Simulation summary

Ti3MoCo2 (Fmm2), +3% uniaxial strain along [100], other dimensions held
functional: DFT (PBE)
mean distance to the nearest neighbour: 2.531 Å
shortest distance from Mo to its first shell of neighbours: 2.590 Å
longest distance from Mo to its first shell of neighbours: 3.210 Å

InGa6P2Sb5 (R3m), on the lattice of InGa6As2Sb5
functional: DFT (PBEsol)
mean distance to the nearest neighbour: 2.568 Å
mean distance from the P site to its 4 nearest neighbours: 2.512 Å

Ta₂O₅ (Pmmn), (100) plane strained biaxially by +2%, remaining dimensions unchanged
functional: DFT (PBEsol)
mean distance to the nearest neighbour: 1.913 Å
shortest distance from Ta to its first shell of neighbours: 1.864 Å
longest distance from Ta to its first shell of neighbours: 2.241 Å

LaNaOS (P4/nmm), on the lattice of LaAgOS
functional: DFT (PBEsol)
mean distance to the nearest neighbour: 2.497 Å
mean distance from the Na site to its 8 nearest neighbours: 2.753 Å

Sr₂TiSnO₆ (I4/m), using the Sr₂ZrSnO₆ cell parameters
functional: DFT (PBE)
mean distance to the nearest neighbour: 2.170 Å
mean distance from the Ti site to its 6 nearest neighbours: 2.022 Å

KBr (Fm3̄m), using the KCl cell parameters
functional: DFT (PBE)
mean distance to the nearest neighbour: 3.190 Å
mean distance from the Br site to its 6 nearest neighbours: 3.190 Å

PbO, sheet, uniaxial Δa/a0 = +2%, with a the shortest lattice vector
functional: DFT (PBEsol)
mean distance to the nearest neighbour: 2.308 Å
height between the outermost atoms: 2.396 Å
shortest distance from Pb to its first shell of neighbours: 2.308 Å
longest distance from Pb to its first shell of neighbours: 2.330 Å
transverse strain in the plane: -2.035 %

Li₂CdZnP₂ (R3m), uniaxially strained by -4.5% along [11̄00], zero transverse strain
functional: DFT (PBE)
mean distance to the nearest neighbour: 2.481 Å
shortest distance from Li to its first shell of neighbours: 2.459 Å
longest distance from Li to its first shell of neighbours: 2.953 Å

HfMn2 (P63/mmc), +2% biaxial strain in the (11-20) plane, other dimensions held
functional: DFT (LDA)
mean distance to the nearest neighbour: 2.522 Å
shortest distance from Hf to its first shell of neighbours: 2.817 Å
longest distance from Hf to its first shell of neighbours: 3.019 Å

B2 CoGa, (001) plane strained biaxially by -4.5%, remaining dimensions unchanged
functional: DFT (r2SCAN)
mean distance to the nearest neighbour: 2.390 Å
shortest distance from Co to its first shell of neighbours: 2.390 Å
longest distance from Co to its first shell of neighbours: 2.390 Å

Au₂Cl₃ (R3̄c), using the Li₂Cl₃ cell parameters
functional: DFT (LDA)
mean distance to the nearest neighbour: 2.370 Å
mean distance from the Au site to its 6 nearest neighbours: 2.471 Å

HfTi3Si4 (Pmn21), -1.5% biaxial strain in the (001) plane, other dimensions held
functional: DFT (LDA)
mean distance to the nearest neighbour: 2.446 Å
shortest distance from Si to its first shell of neighbours: 2.361 Å
longest distance from Si to its first shell of neighbours: 2.852 Å

CdSiSeTe₂, sheet, ΔL/L0 = +1% along the in-plane direction orthogonal to a shortest lattice vector, other dimensions clamped
functional: DFT (PBE)
mean distance to the nearest neighbour: 2.782 Å
height between the outermost atoms: 6.839 Å
shortest distance from Cd to its first shell of neighbours: 2.917 Å
longest distance from Cd to its first shell of neighbours: 2.929 Å

rock-salt InN (Fm-3m), on the lattice of ScN
functional: DFT (PBE)
mean distance to the nearest neighbour: 2.259 Å
mean distance from the In site to its 6 nearest neighbours: 2.259 Å

Sn₆S₅Se (Amm2), (001) plane strained biaxially by -3%, remaining dimensions unchanged
functional: rev-vdW-DF2
mean distance to the nearest neighbour: 2.648 Å
shortest distance from Sn to its first shell of neighbours: 2.623 Å
longest distance from Sn to its first shell of neighbours: 2.909 Å

TaVN2 (P3m1), -3% biaxial strain in the (0001) plane, other dimensions held
functional: DFT (PBE)
mean distance to the nearest neighbour: 1.878 Å
shortest distance from Ta to its first shell of neighbours: 1.986 Å
longest distance from Ta to its first shell of neighbours: 2.098 Å